## rammelsbergite (NiAs$_{2}$) in Pnnm, +2.4% [010] uniaxial strain
PBEsol results
softest optical mode frequency at q = 0 (negative if unstable): 116.0 cm-1

## P in Cmce, +2.4% biaxial strain in the (010) plane, other dimensions held
PBE+D3(BJ) results
softest optical mode frequency at q = 0 (negative if unstable): 103.2 cm-1

## CdZn$_{4}$S$_{5}$ in R3m
PBEsol results
softest optical mode frequency at q = 0 (negative if unstable): 39.05 cm-1

## GeF$_{2}$ in P4$_{1}$2$_{1}$2
PBEsol results
softest optical mode frequency at q = 0 (negative if unstable): 39.58 cm-1
mean electronic dielectric constant ε$_{∞}$: 3.184
static refractive index n(0) averaged over directions: 1.784
double refraction (n$_{e}$ − n$_{o}$): 0.008

## Li5As in R32
PBE results
softest optical mode frequency at q = 0 (negative if unstable): 130.7 cm-1

## HgS in P6$_{3}$mc
PBEsol+D3 results
softest optical mode frequency at q = 0 (negative if unstable): 12.81 cm-1

## Cr$_{2}$MoN$_{3}$ in Immm
MACE-MPA-0 (machine-learned potential) results
softest optical mode frequency at q = 0 (negative if unstable): -129.9 cm-1

## Cu$_{2}$InScO$_{4}$ in P$\bar{3}$m1
PBEsol results
softest optical mode frequency at q = 0 (negative if unstable): 44.54 cm-1

## purple plague (Al2Au) in Fm-3m
PBEsol results
softest optical mode frequency at q = 0 (negative if unstable): 228.9 cm-1

## NaScBi2As2 in Pmm2
PET-OMat-S (machine-learned potential) results
softest optical mode frequency at q = 0 (negative if unstable): 36.58 cm-1

## GeTiO3 in Pm-3m
PBEsol results
softest optical mode frequency at q = 0 (negative if unstable): -238.6 cm-1
mean electronic dielectric constant ε$_{∞}$: 9.736
static refractive index n(0) averaged over directions: 3.120
double refraction (n$_{e}$ − n$_{o}$): 0.000

## NaLiBi$_{2}$F$_{12}$ in R$\bar{3}$m
SevenNet-0 (machine-learned potential) results
softest optical mode frequency at q = 0 (negative if unstable): -53.50 cm-1

## InSe in I4/mcm, lattice parameters set to InTe values
MACE-MPA-0 (machine-learned potential) results
softest optical mode frequency at q = 0 (negative if unstable): -35.31 cm-1

## HfWN$_{2}$ in P$\bar{6}$m2
PBE results
softest optical mode frequency at q = 0 (negative if unstable): 122.3 cm-1

## TiN, (001) in-plane biaxial strain of +2.25%
MEAM (force field) results
softest optical mode frequency at q = 0 (negative if unstable): 394.9 cm-1

## fluorite-type PtAl$_{2}$ in Fm$\bar{3}$m, (001) in-plane biaxial strain of +2%
MACE-MPA-0 (machine-learned potential) results
softest optical mode frequency at q = 0 (negative if unstable): 211.7 cm-1